Calculated properties

When NiSe1.25 (alloy, monoclinic, distorted NiAs type, C2/m) is measured, the density is 7.027 g/cm³ (293 K, X-ray density). r2SCAN gives Ni₄Se₅ (C222₁) a theoretical density of 6.88 g/cm^3, a decomposition energy (negative if stable) of 70 meV atom⁻¹, a cohesive energy per atom of 3.77 eV atom⁻¹ and a Fermi-level density of states of 0.47 per eV per atom.

PBE gives Li₃YNiSi₂ (P4/nmm) a theoretical density of 3.08 g/cm^3, a decomposition energy (negative if stable) of 56 meV atom⁻¹, a cohesive energy per atom of 3.74 eV atom⁻¹ and a Fermi-level density of states of 0.46 per eV per atom.